Calculated properties

Formula; Symmetry; System; Theory; Remark; Result
a-In-Zn-O (cation ratio In:Zn = 1:5); -; "O atom (bonded to 1 In and 3 Zn; 2.86 Å from the defect) at interstitial H (charge +1; as a hydroxyl; nearest metals Zn at 2.3 Å, Zn at 2.4 Å, In at 2.5 Å, In at 2.7 Å and Zn at 2.9 Å)"; LAK on r2SCAN geometries; "such values missed their lab check; a learned potential made the glass"; C_Q(¹⁷O) 1.81 MHz
gaseous BCl2(NiPr2); -; name: dichloro(diisopropylamino)borane; B2GP-PLYP-D3(BJ)//ωB97X-D3(BJ); "not checked against measurements; the ion is at best metastable"; VDE of the anion 1.41 eV
reaction of [Zr(OH)2(H2O)6]²⁺ with C2H4O2 in water to give [Zr(C2H3O2)(OH)(H2O)5]²⁺ and 2 H2O; -; ligand, in any protonation state: acetate; ωB97M-V/SMD//B3LYP-D4 with 12 explicit outer waters plus a DLPNO-CCSD(T) correction found without them; not checked against measurements, and ωB97M-V/SMD's mean absolute error on binding constants is 2.5 log units; base-10 logarithm of the equilibrium constant at 25 °C 3.5
a-In-Ga-O (cation ratio In:Ga = 2:1); -; "Ga atom (bonded to 5 O; 3.92 Å from the defect) at an O vacancy holding one H (charge -1; as H on metal; the missing O was bonded to 1 In and 2 Ga; nearest metals In at 1.7 Å, Ga at 1.9 Å, Ga at 2.4 Å, In at 3.2 Å and Ga at 3.4 Å)"; HSE06 on r2SCAN geometries; "such values missed their lab check; a learned potential made the glass; it may ionize in a larger cell; metals trap two of the electrons, and in HSE06 such forms are almost never as stable as charge +1"; NQCC C_Q for Ga-71 13.0 MHz
rutile tin dioxide; -; Co(Sn), charge 0, spin 1/2, about D2h symmetry, nucleus: Sn with 6 O at 2.06 to 2.07 Å, 5.85 Å from the atom with the most spin, mean of 4 alike; DD-PBE0 on HSE06 geometries; -; local spin population from Voronoi analysis 0.000 electrons
acid ionization [Cr(C2H5O7P2)(H2O)4](aq) ⇌ H⁺(aq) + [Cr(C2H4O7P2)(H2O)4]⁻(aq); -; ligand, in any protonation state: 1-hydroxyethane-1,1-diphosphonate; r2SCAN-D4/SMD//B3LYP-D4 with 12 explicit outer waters; "the same calculation in ωB97M-V/SMD missed its lab check; the method's mean absolute error on like measurements is 2.6 log units"; acidity constant pK_a at 25 °C -0.7
clean Ge(100)-p(2×2) with buckled dimers; -; one impact of a neutral 50 eV Ar atom, perpendicular incidence, impact site 0.1 Å from the centre of the largest hollow among the top atoms, path missing Ge (1.6 Å below the top) by 1.88 Å and Ge (3.0 Å below the top) by 0.26 Å, slab temperature 0 K, at the time of peak projectile force; r2SCAN molecular dynamics; one trajectory, not a mean; "force on the bombarding species 104.7 eV/Å; r_NN(projectile–Ge) 1.34 angstrom; projectile depth below the topmost host atom (negative if above) 1.75 angstrom; kinetic energy E_kin of the bombarding particle 8.61 eV"
the reaction CH3OH* → CH3O* + H* on Mo(110) precovered with 1.1 PhMe per nm²; -; 1.75 nm² cell; RPBE//rev-vdW-DF2; not checked against measurements; reaction energy for separately adsorbed reactants and products -1.30 eV
tetragonal SrTiO3; I4/mcm; Mg on Ti's site next to interstitial H, charge 0, spin 1/2, about C1 symmetry, nucleus: O with 2 Ti at 1.92 to 2.05 Å and 2 Sr at 2.66 to 2.69 Å, 2.55 Å from the atom with the most spin; HSE06; "this charge is never the stable one; some of the distortion may be the host's own"; l = 1 component of the spin population in the atom's PAW sphere 0.124 electrons
a-Si3N4 surface (4.3 NH2 nm⁻², 4.3 NH nm⁻²); -; band of the bend of NH bonded to two Si (one mode per cell) at the reacting site before the step N-H* + SiMe3(NMe2) → N-SiMe3* + HNMe2, lateral cell size 1.2 nm²; PBEsol; "not checked against measurements; one small patch, and a learned potential made the glass; rough, from few k-points"; integrated IR absorption intensity per cell, summed over both in-plane polarisations 190 km/mol
the product complex of the gas-phase ligand exchange Pt(CH2CHCH2)2 + GeH4 → PtH(CH2CHCH2) + GeH3CH2CHCH2; -; singlet; r2SCAN-D4//ωB97X-D3(BJ); not checked against measurements; enthalpy relative to the separated reactants at 298 K -39.7 kJ/mol
(0001) surface of ruthenium with every fcc hollow occupied by one hydrogen atom; -; "surface Ru atom (bonded to 4 H and 9 Ru, and to Si of the adsorbate; 0.3 Å above the adsorbate-free surface's top heavy atom; one of 2 alike) beside intact adsorbed SiH3(NEt2), surface coverage 0.99 nm⁻²"; RPBE ΔSCF on r2SCAN+rVV10 geometries; its lab check passed, but had no case like this; "E_B(Ru 3d5/2) (E_F = 0, calibrated to one experimental line) 279.98 eV; Ru 3d5/2 relative binding energy (substrate line set to zero) -0.02 eV"
outward transport of nitrogen atoms at the PtSi (011) facet terminated by silicon; -; b shortest, c longest axis, 1.3 N atoms/nm², from the most stable site 2.37–4.73 Å below the surface to the most stable one up to 2.37 Å below; RPBE + harmonic transition-state theory on rescaled rev-vdW-DF2 geometries and vibrations; not checked against measurements; "rate constant at 200 °C expressed as log₁₀(k/s⁻¹) 3.8; rate constant at 300 °C expressed as log₁₀(k/s⁻¹) 5.4; rate constant at 400 °C expressed as log₁₀(k/s⁻¹) 6.6"
clean (111) surface of copper; -; gain peak (mostly the C-C stretch of CH bonded to two C and Ru) in the infrared difference spectrum (after less before, reacting groups only, field normal to the surface, 20 cm-1 line width) of the step RuCp2 → Ru(C5H5)* + C5H5*, lateral cell size 0.9 nm²; r2SCAN+rVV10; "not checked against measurements; the product may have lower forms"; integrated absorption intensity A gained per cell, as for one IR line of equal height 9.3 km/mol
a-In-Zn-O (cation ratio In:Zn = 2:1); -; "O atom (bonded to 3 In and 1 Zn; 2.81 Å from the defect) at an O vacancy (charge +2; the missing O was bonded to 2 In and 2 Zn; nearest metals Zn at 2.0 Å, In at 2.2 Å, Zn at 2.3 Å, In at 2.4 Å and In at 3.6 Å)"; LAK on r2SCAN geometries; "such values missed their lab check; a learned potential made the glass; includes a lasting rearrangement of the glass"; C_Q(¹⁷O) 3.09 MHz
a-In–Ga–Zn–O with cation ratio In:Ga:Zn = 1:1:4; -; "Zn atom (bonded to 4 O; 3.93 Å from the defect) at interstitial H (charge +1; as a hydroxyl; nearest metals Zn at 2.3 Å, Ga at 2.6 Å, Ga at 2.7 Å, In at 2.9 Å and Zn at 2.9 Å)"; HSE06 on r2SCAN geometries; "such values missed their lab check; a learned potential made the glass"; ⁶⁷Zn quadrupolar coupling constant C_Q 20.5 MHz